Computed values

Calculations on Ba2Ni2I (P-6m2) with r²SCAN (remark: the magnetic order is undecided) yield a largest atomic magnetic moment of 0.42 μ_B, a magnetisation μ0M of 0.04 T, a Fermi-level spin polarization magnitude of 26 % and an energy of the lowest non-ferromagnetic order relative to the ferromagnetic state of 0.0 meV per magnetic atom.